DFT results

Q: What does RPBE//rev-vdW-DF2 give for the surface reaction CH3C(CH2)C(CH2)CH2* + O* ⟶ CH3C(CH)C(CH2)CH2* + OH* on the Ru(10-15) slab?
A: The Ea relative to separately adsorbed reactants is 1.88 eV.

Q: What does rev-vdW-DF2 give for the surface reaction Mo(C2H5)Cl3* + H* ⟶ MoCl3* + C2H6* on the Mo(110) slab (remark: this method missed its lab check; a bond is so stretched that an adsorbate may be little more than its pieces; further bonds break past the saddle; the top lies below the separated reactants or products)?
A: The Ea relative to separately adsorbed reactants is 0.98 eV.